Experiment gives GaSb (F-43m) a formation enthalpy of -41.8 kJ/mol, or -0.217 eV/atom (298 K).
Q: What does PET-OMAD-S (machine-learned potential) give for 2H-gallium antimonide?
A: The ΔEf is -0.12 eV atom⁻¹.

Task: estimate the r2SCAN meta-GGA result for CsKBr₂ in R3̄m.
Answer: reciprocal of the direction-averaged inverse hole effective mass 1.628 m_0

Q: What does BLYP give for Ti₂MoNi in Cmmm?
A: The electronic DOS in a window of about ±0.4 eV centered on the Fermi energy is 0.930 states/eV per atom.

Q: What does MS2 give for ScPdSn in F4̄3m (keeping the ScNiSn lattice)?
A: The electronic DOS in a window of about ±0.2 eV centered on the Fermi energy is 0.829 states/eV per atom and the average electron speed at the Fermi level is 3.765 10⁵ m/s.

Q: What does r2SCAN meta-GGA give for Cd₄MgTe₅ in R3m?
A: The calculated density is 5.281 g cm⁻³, the average nearest-neighbour interatomic distance is 2.827 Å, the unit cell dimension a is 4.627 Å, the c lattice constant is 56.58 Å and the Mg-site bond length averaged over the 4 nearest neighbours is 2.808 Å.

Q: What does rSCAN give for tetragonal BaNi₂As₂ in I4/mmm?
A: The electronic DOS in a window of about ±0.2 eV centered on the Fermi energy is 0.705 states/eV per atom.

Q: What does SOGGA11 give for RuRhInSn in F-43m?
A: The ΔEf is -0.23 eV atom⁻¹.

Task: estimate the MACE-MPA-0 (machine-learned potential) result for KInSi₂O₆ in C2/c.
Answer: Debye characteristic temperature from elastic data 531.2 K

Task: estimate the r2SCAN meta-GGA result for Pt₆CdAg₃ in Pm ((010) plane strained biaxially by +2.25%).
Answer: mean atomic volume 16.4 Å^3/atom

Task: estimate the r2SCAN meta-GGA result for BVO₄ in I4₁/amd.
Answer: elastic stiffness c13 180.2 GPa, elastic stiffness c33 676.4 GPa, elastic stiffness c44 190.4 GPa, Voigt-Reuss-Hill Poisson ratio ν_VRH 0.235, polycrystalline longitudinal sound velocity 10.93 km/s and transverse sound velocity vt of the polycrystalline aggregate 6.432 km/s

Q: What does rev-vdW-DF2 give for GaAlSeS in P3m1?
A: The mean atomic volume is 23.4 Å^3/atom.

Q: What does DFT (PBEsol) give for Au₂SiSb in R3̄m (remark: without LO-TO splitting)?
A: The highest phonon wavenumber at q = 0 (without LO–TO splitting) is 241 cm⁻¹.